Formula & Symmetry & Functional & Remark & Enthalpy of formation [eV per atom] \\
\hline
WAlO₄ & No. 47 & vdW-DF2 & doubtful: it includes the strain energy of another functional's geometry & -2.60 \\
SrCu2SiTe4 & I222 & HSE06 & - & -0.57 \\
NpBi₂ & No. 64 & PBEsol & - & 0.15 \\
Cs₃SO₄Br & No. 215 & PBEsol+D3 & - & -1.86 \\
Hf₂ZrSnS₈ & No. 10 & MS1 & doubtful: it includes the strain energy of another functional's geometry & -1.28 \\
Ca₂AuP & No. 63 & PET-MAD-S 1.6 (machine-learned potential) & - & -1.00 \\
C₂H₈CdI₂N₄Te₂ & No. 14 & PBEsol & doubtful: it includes the strain energy of another functional's geometry & -0.28 \\
CaMgRh₂Si₂ & No. 164 & PET-OMat-S (machine-learned potential) & - & -0.73 \\
NbRhAu & I4mm & N12 & - & -0.30 \\
ZrNiAuSi2 & I-4m2 & HSE06 & - & -0.58 \\
Y3CoZn2 & P4/mmm & r2SCAN & - & -0.33 \\
SrPtGa & No. 198 & vdW-DF-cx & doubtful: it includes the strain energy of another functional's geometry & -0.82 \\